Computed values

[LDA] Ba6Bi3Se2 [I4/mmm]: energy of formation = -1.24 eV per atom
[HSE06] rock-salt zinc(II) oxide, -0.75% uniaxial strain along [001]: calculated band gap = 2.69 eV [experiment: unstrained ZnO (wurtzite, P63mc): band gap = 3.35 eV (300 K, direct)]
[PBEsol] zinc-blende CdSe [F-43m], +0.75% uniaxial strain along [111]: hole mass (harmonic mean over directions) = 0.140 m_e, energy relative to the unstrained cell = 0.262 meV/atom, uniaxial stress, positive in tension = 0.454 GPa [experiment: unstrained CdSe (P63mc): hole mass = 0.6 m_e (density-of-states)]
[r2SCAN+rVV10] Ga5B3N7As [P3m1]: volume = 10.6 Å³ per atom
[HSE06] Ni3Cu3Ga2 [Pmmm], +3% biaxial strain in the (010) plane: calculated band gap = 0.00 eV
[r2SCAN] MgY2Ni4Ge3 [P-4m2]: volume = 16.1 Å³ per atom
[r2SCAN] NaHg2InS4 [Cm]: density = 5.252 g/cm³, mean distance to the nearest neighbour = 2.503 Å, lattice constant a = 15.33 Å, lattice constant b = 4.159 Å, lattice constant c = 7.496 Å, β of the conventional cell = 118.0 °
[rev-vdW-DF2] Hf2Pt2S3Se5 [P3m1], -1% uniaxial strain along [1-100]: volume = 22.2 Å³ per atom